Calculations on the gas-phase reaction [B(OH)3]2 → 2 B(OH)3 with a collision-limit estimate on CCSD(T)//PBE0-D3(BJ) (remark: not checked against measurements; the dimer is a loose pair) yield a log10 of the upper-bound first-order rate constant (s⁻¹) in the high-pressure limit at 200 °C of 12.9. With a collision-limit estimate on PBE0-D3(BJ), we obtain for the gas-phase reaction [InCl2(NEt2)]2 → 2 InCl2(NEt2) (remark: not checked against measurements) a log10 of the upper-bound first-order rate constant (s⁻¹) in the high-pressure limit at 200 °C of -5.0, a log10 of the upper-bound first-order rate constant (s⁻¹) in the high-pressure limit at 300 °C of -0.4 and a log10 of the upper-bound first-order rate constant (s⁻¹) in the high-pressure limit at 400 °C of 2.9. Calculations on the gas-phase reaction RuCpI(CO)2 → RuCpI(CO) + CO with a collision-limit estimate on CCSD(T)//PBE0-D3(BJ) (remark: not checked against measurements) yield a log10 of the upper-bound first-order rate constant (s⁻¹) in the high-pressure limit at 200 °C of 0.4, a log10 of the upper-bound first-order rate constant (s⁻¹) in the high-pressure limit at 300 °C of 3.5 and a log10 of the upper-bound first-order rate constant (s⁻¹) in the high-pressure limit at 400 °C of 5.7. Calculations on the gas-phase reaction SiMe3(dmp) → SiMe3 + dmp (dmp: 3-dimethylaminopropyl) with a collision-limit estimate on ωB97M-V//PBE0-D3(BJ) (remark: not checked against measurements) yield a log10 of the upper-bound first-order rate constant (s⁻¹) in the high-pressure limit at 200 °C of -21.7, a log10 of the upper-bound first-order rate constant (s⁻¹) in the high-pressure limit at 300 °C of -14.3 and a log10 of the upper-bound first-order rate constant (s⁻¹) in the high-pressure limit at 400 °C of -9.1. With a collision-limit estimate on PBE0-D3(BJ), we obtain for the gas-phase reaction ReO3Et → ReO3 + Et (remark: not checked against measurements) a log10 of the upper-bound first-order rate constant (s⁻¹) in the high-pressure limit at 200 °C of -15.8, a log10 of the upper-bound first-order rate constant (s⁻¹) in the high-pressure limit at 300 °C of -9.7 and a log10 of the upper-bound first-order rate constant (s⁻¹) in the high-pressure limit at 400 °C of -5.3. With a collision-limit estimate on ωB97M-V//PBE0-D3(BJ), we obtain for the gas-phase reaction Fe(chd)(CO)3 → Fe(chd)(CO)2 + CO (chd: 1,3-cyclohexadiene) (remark: not checked against measurements; a ground state's spin is unsure) a log10 of the upper-bound first-order rate constant (s⁻¹) in the high-pressure limit at 200 °C of -0.4, a log10 of the upper-bound first-order rate constant (s⁻¹) in the high-pressure limit at 300 °C of 2.9 and a log10 of the upper-bound first-order rate constant (s⁻¹) in the high-pressure limit at 400 °C of 5.2. With a collision-limit estimate on CCSD(T)//PBE0-D3(BJ), we obtain for the gas-phase reaction AsMe → As + Me (remark: not checked against measurements) a log10 of the upper-bound first-order rate constant (s⁻¹) in the high-pressure limit at 200 °C of -8.7, a log10 of the upper-bound first-order rate constant (s⁻¹) in the high-pressure limit at 300 °C of -4.4 and a log10 of the upper-bound first-order rate constant (s⁻¹) in the high-pressure limit at 400 °C of -1.4. Calculations on the gas-phase reaction Pb(OiPr)2 → Pb(OiPr) + OiPr with a collision-limit estimate on ωB97M-V//PBE0-D3(BJ) (remark: not checked against measurements) yield a log10 of the upper-bound first-order rate constant (s⁻¹) in the high-pressure limit at 200 °C of -10.9, a log10 of the upper-bound first-order rate constant (s⁻¹) in the high-pressure limit at 300 °C of -5.6 and a log10 of the upper-bound first-order rate constant (s⁻¹) in the high-pressure limit at 400 °C of -1.8. Calculations on the gas-phase reaction Y(NiPr2)3 → Y(NiPr2)2 + NiPr2 with a collision-limit estimate on r²SCAN-D4//PBE0-D3(BJ) (remark: not checked against measurements) yield a log10 of the upper-bound first-order rate constant (s⁻¹) in the high-pressure limit at 200 °C of -17.1, a log10 of the upper-bound first-order rate constant (s⁻¹) in the high-pressure limit at 300 °C of -10.5 and a log10 of the upper-bound first-order rate constant (s⁻¹) in the high-pressure limit at 400 °C of -5.8. Calculations on the gas-phase reaction Si(CH2Ph)(NMe2)3 → Si(NMe2)3 + CH2Ph with a collision-limit estimate on ωB97M(2)//PBE0-D3(BJ) (remark: not checked against measurements) yield a log10 of the upper-bound first-order rate constant (s⁻¹) in the high-pressure limit at 200 °C of -17.3, a log10 of the upper-bound first-order rate constant (s⁻¹) in the high-pressure limit at 300 °C of -10.6 and a log10 of the upper-bound first-order rate constant (s⁻¹) in the high-pressure limit at 400 °C of -5.9. Calculations on the gas-phase reaction Co(OAc)2 → Co(OAc) + OAc with a collision-limit estimate on ωB97M(2)//PBE0-D3(BJ) (remark: not checked against measurements) yield a log10 of the upper-bound first-order rate constant (s⁻¹) in the high-pressure limit at 200 °C of -32.2, a log10 of the upper-bound first-order rate constant (s⁻¹) in the high-pressure limit at 300 °C of -23.1 and a log10 of the upper-bound first-order rate constant (s⁻¹) in the high-pressure limit at 400 °C of -16.8. Calculations on the gas-phase reaction AlH3(NMe3) → AlH3 + NMe3 with a collision-limit estimate on PBE0-D3(BJ) (remark: not checked against measurements) yield a log10 of the upper-bound first-order rate constant (s⁻¹) in the high-pressure limit at 200 °C of 2.8, a log10 of the upper-bound first-order rate constant (s⁻¹) in the high-pressure limit at 300 °C of 5.3 and a log10 of the upper-bound first-order rate constant (s⁻¹) in the high-pressure limit at 400 °C of 7.1. With a collision-limit estimate on CCSD(T)//PBE0-D3(BJ), we obtain for the gas-phase reaction BiH2(hmds) → BiH2 + hmds (hmds: bis(trimethylsilyl)amido) (remark: not checked against measurements) a log10 of the upper-bound first-order rate constant (s⁻¹) in the high-pressure limit at 200 °C of -7.6, a log10 of the upper-bound first-order rate constant (s⁻¹) in the high-pressure limit at 300 °C of -2.9 and a log10 of the upper-bound first-order rate constant (s⁻¹) in the high-pressure limit at 400 °C of 0.4. With a collision-limit estimate on r²SCAN-D4//PBE0-D3(BJ), we obtain for the gas-phase reaction AsH2(SiH3) → AsH2 + SiH3 (remark: not checked against measurements) a log10 of the upper-bound first-order rate constant (s⁻¹) in the high-pressure limit at 200 °C of -10.8, a log10 of the upper-bound first-order rate constant (s⁻¹) in the high-pressure limit at 300 °C of -5.9 and a log10 of the upper-bound first-order rate constant (s⁻¹) in the high-pressure limit at 400 °C of -2.5. With a collision-limit estimate on CCSD(T)//PBE0-D3(BJ), we obtain for the gas-phase reaction [GaF]2 → 2 GaF (remark: not checked against measurements) a log10 of the upper-bound first-order rate constant (s⁻¹) in the high-pressure limit at 200 °C of 7.0, a log10 of the upper-bound first-order rate constant (s⁻¹) in the high-pressure limit at 300 °C of 8.6 and a log10 of the upper-bound first-order rate constant (s⁻¹) in the high-pressure limit at 400 °C of 9.7. With a collision-limit estimate on ωB97M(2)//PBE0-D3(BJ), we obtain for the gas-phase reaction [CuEt]2 → 2 CuEt (remark: not checked against measurements; the dimer is a loose pair) a log10 of the upper-bound first-order rate constant (s⁻¹) in the high-pressure limit at 200 °C of 3.5, a log10 of the upper-bound first-order rate constant (s⁻¹) in the high-pressure limit at 300 °C of 6.2 and a log10 of the upper-bound first-order rate constant (s⁻¹) in the high-pressure limit at 400 °C of 8.1.